DFT results

With PBEsol + Boltzmann transport with a constant mean free path, we obtain for orthorhombic Y2Ni3Si5 (space group Ibam, orthorhombic) (r2SCAN structure, axes c < a < b) (remark: not checked against measurements) an orbital magnetoresistance with the field perpendicular to the current (three-axis average, field × mean free path = 100 T nm) of 4.6 %, an orbital magnetoresistance with the field perpendicular to the current (three-axis average, field × mean free path = 1000 T nm) of 100 %, a three-axis-averaged longitudinal orbital magnetoresistance at Bλ = 100 T·nm of 2.0 % and a three-axis-averaged longitudinal orbital magnetoresistance at Bλ = 1000 T·nm of 33 %.
Calculations on EtCpH adsorbed on Al-terminated RuAl(100) (EtCpH: 1-ethylcyclopentadiene) with r2SCAN+rVV10//rev-vdW-DF2 (remark: the same calculation in rev-vdW-DF2 missed its lab check on binding energies) yield a G_ads (harmonic), 10 Pa, 200 °C of 0.03 eV, a G_ads (harmonic), 10 Pa, 300 °C of 0.32 eV and a G_ads (harmonic), 10 Pa, 400 °C of 0.62 eV.
Calculations on wurtzite-structure AlN containing 4.17 at.% indium and 4.17 at.% yttrium relative to total cations (stress-free, one quasi-random Al44In2Y2N48 cell) with r2SCAN+rVV10 yield a mean atomic charge of Al from Bader analysis of 2.50 e, a mean atomic charge of In from Bader analysis of 1.54 e, a mean atomic charge of Y from Bader analysis of 1.98 e and a mean atomic charge of N from Bader analysis of -2.44 e.
Calculations on the aqueous cleavage of the Si-C bond of SiF3-CH(SiH3)2 (a cluster model of SiC or SiCO) by acid hydrolysis with H3O⁺ (3 further explicit waters, etchant at 1 mol/L, associative path) with ωB97M-V/C-PCM//B3LYP-D4 (remark: this method missed its lab check; the change with temperature is unreliable; probably too high, as the hydronium must stay beside the bond) yield a log10 of the per-bond transition state theory rate in s⁻¹ at 80 °C in 1 M etchant of -18.2 and a log10 of the per-bond transition state theory rate in s⁻¹ at 160 °C in 1 M etchant of -14.6.